Within PBE+D3(BJ), Ga₃AlN₄ in Pm, no. 6 ((001)-plane biaxial strain: -2.25%, cell clamped out of plane) is found to have a CBM effective mass of 0.23 m_e.
Within DFT (PBEsol), MgCdSn₂P₄ in I4̄, no. 82 (biaxially strained by +1% in the (001) plane) is found to have a lattice parameter a of 5.948 Å, a lattice constant c of 11.36 Å, a mass density of 4.114 g/cc, a mean NN distance of 2.529 Å, a minimum distance from Cd to its nearest neighbors of 2.567 Å and a longest Cd–neighbour distance in the first coordination sphere of 2.567 Å.